{"compound": "Co2NiRuSi8", "space_group": "P2/m", "method": "PET-OMat-S (machine-learned potential)", "formation energy [eV/atom]": -0.4}
{"compound": "Cd2SeTe", "space_group": "P3m1", "method": "rSCAN", "volume [Å³/atom]": 32}